Simulation summary

Mg<sub>6</sub>LuSc (P-6m2, No. 187) was studied in r2SCAN (remark: doubtful: it includes the strain energy of another functional's geometry), where its heat of formation equals 0.0 eV atom⁻¹.